NbGaF6 (R-3), Zr substituting for Nb, 1 in 4; DFT (r2SCAN) (remark: doubtful); calculated widest band gap in the vicinity of the Fermi level 1.679 eV
Al5NP4 (I-4); M05-2X; calculated widest band gap in the vicinity of the Fermi level 4.334 eV; calculated energy separation between the highest filled and lowest empty states 4.334 eV
Cu2ZnSiS2Te2 (C2), Se_Te, 1 in every 8 substituted; evGW@r2SCAN; calculated widest band gap in the vicinity of the Fermi level 1.521 eV; calculated energy separation between the highest filled and lowest empty states 1.521 eV
UOF4 (R3m), Cl substituting for F (site 3 of 3), 1 in 24; DFT (r2SCAN); calculated widest band gap in the vicinity of the Fermi level 2.157 eV; calculated energy separation between the highest filled and lowest empty states 2.157 eV